AFQMC on the volume (against r2SCAN) gives orthorhombic sodium disilicate (No. 39) a relative change in cell volume on going from DFT to auxiliary-field QMC of 0.4 %.